DFT results

Calculations on SiZrCN (space group R3m) with HSE06 yield a volume of 10.1 Å³ per atom.

Calculations on SrNiAgZn (space group R3m) with HSE06 yield a lowest optical phonon at the zone centre (negative if imaginary) of 74.01 cm⁻¹.

With HISS, we obtain for CdNSe3 (space group R-3) a density of states within about 0.4 eV of the Fermi level of 0.147 states/eV per atom.

With HSE06, we obtain for alpha-RbN3 (space group I4/mcm) a calculated band gap of 5.57 eV.